When a 2D sheet of mercury dibromide is calculated with r²SCAN, the CBM depth below vacuum is 4.76 eV.

We ran GGA-PBE on a 2D sheet of MoWTe$_{4}$ and found that its CBM depth below vacuum is 3.72 eV.

When a 2D sheet of InBi$_{2}$SbTe$_{6}$ is calculated with GGA-PBE (remark: doubtful), the CBM depth below vacuum is 4.56 eV.

We ran LDA on a sheet of SnPtSe4 and found that its CBM depth below vacuum is 4.88 eV.